First-principles data

With PBEsol, we obtain for Ga2AlP3 (I-4m2) (+1% uniaxial strain along [100], other dimensions held) an E_strain of 0.916 meV per atom and a stress along the uniaxial loading direction (positive for tension) of 1.589 GPa.
With PBEsol, we obtain for Hg3SeTe2 (Imm2) (on the lattice of Cd3SeTe2) a minimum optical phonon frequency ω_min at the Γ point (imaginary modes negative) of 17.71 1/cm.
With PET-OMAD-S+D3(BJ) (machine-learned potential), we obtain for Mg2Cd3SeTe4 (R3m) a minimum optical phonon frequency ω_min at the Γ point (imaginary modes negative) of 18.03 1/cm.
Calculations on Ag5CuSn2 (No. 25) (uniaxial strain ∥ [010]: +1%) with r2SCAN yield a near-Fermi-level density of states (DOS, window half-width ≈ 0.2 eV) of 0.258 states/eV per atom, an E_strain of 0.368 meV per atom and a stress along the uniaxial loading direction (positive for tension) of 0.695 GPa.
With PBE, we obtain for a sheet of Mo2Se2TeS a minimum optical phonon frequency ω_min at the Γ point (imaginary modes negative) of 95.69 1/cm.
With PBE, we obtain for Ca2RuNbO6 (No. 87) (in the unit cell of Sr2RuNbO6) a magnetic moment of 0.10 μB/atom.
With PBEsol, we obtain for Hf5CN4 (No. 166) (uniaxial strain ∥ [0001]: +1%) a near-Fermi-level density of states (DOS, window half-width ≈ 0.2 eV) of 0.283 states/eV per atom, an E_strain of 1.262 meV per atom and a stress along the uniaxial loading direction (positive for tension) of 3.622 GPa.
Calculations on NbWMo (No. 156) (at p = 4 GPa) with r2SCAN yield a lattice parameter a of 4.503 Å, a lattice constant c of 2.763 Å, a crystal density of 12.75 g/cm^3, an average nearest-neighbor distance ⟨dNN⟩ of 2.750 Å, a shortest Mo–X distance (X in the first shell) of 2.749 Å and a longest Mo–X distance (X = first-shell neighbor) of 2.763 Å.
Calculations on RhPtCu6 (No. 187) with PBEsol yield a lattice parameter a of 5.179 Å, a lattice constant c of 4.197 Å, a crystal density of 11.57 g/cm^3 and an average nearest-neighbor distance ⟨dNN⟩ of 2.558 Å.
Calculations on fluorite-type CrH2 with r2SCAN (remark: not the ground state) yield a near-Fermi-level density of states (DOS, window half-width ≈ 0.2 eV) of 0.293 states/eV per atom, an average vF of 4.529 10⁵ m/s and a spin polarisation in the vicinity of the Fermi level of 27.19 %.
Calculations on ordered Ba0.5Ca0.5TiO3 (No. 123) with r²SCAN+D3(BJ)-ATM yield an electron effective mass of 0.62 m_e.
With MACE-MPA-0 (machine-learned potential), we obtain for OsSe2 (No. 205) (-3.6% (001) biaxial strain, out-of-plane dimension fixed) an E_strain of 83.23 meV per atom and an average in-plane stress (tensile positive) of -22.94 GPa.